Computed values

C1 Hf3 Zn3 (Fd-3m); r2SCAN meta-GGA; principal component of the electric field gradient at the hafnium site: -31.2 ×10²¹ V/m²; electric field gradient asymmetry η at the hafnium nucleus: 0.18; size of the Hf NMR quadrupolar coupling C_Q: 2541 MHz; frequency of the uppermost Hf NQR line: 543 MHz; principal component of the electric field gradient at the carbon site: -0.41 ×10²¹ V/m²; electric field gradient asymmetry η at the carbon nucleus: 0.00